Computed values

* Mn2Pd5Zn [Pbam, No. 55]: r2SCAN meta-GGA site moments (Mn) 4.14 μB, site moments (Zn) -0.04 μB